Calculated properties

a-SiO2/largely crystalline HfO2 with a mixed ScO_x–AgO_x layer (75% Sc, 25% Ag)
functional: r²SCAN
remark: a learned potential made the glass
threshold voltage shift: -0.388 V
added stack thickness Δt: 2.094 Å
energy per cation relative to the crystalline oxide: 0.222 eV

a-SiO2/largely crystalline HfO2 with a mixed TiO_x–LiO_x layer (75% Ti, 25% Li)
functional: r²SCAN
remark: a learned potential made the glass
threshold voltage shift: -0.454 V
added stack thickness Δt: 2.073 Å
energy per cation relative to the crystalline oxide: -0.044 eV

a-SiO2/largely crystalline HfO2 with a mixed SnO_x–GaO_x layer (75% Sn, 25% Ga)
functional: r²SCAN
remark: a learned potential made the glass
threshold voltage shift: 0.114 V
added stack thickness Δt: 2.595 Å
energy per cation relative to the crystalline oxide: 0.683 eV

a-SiO2/largely crystalline HfO2 with a mixed AcO_x–ZrO_x layer (50% Ac, 50% Zr)
functional: r²SCAN
remark: a learned potential made the glass
threshold voltage shift: -0.488 V
added stack thickness Δt: 2.978 Å
energy per cation relative to the crystalline oxide: -0.223 eV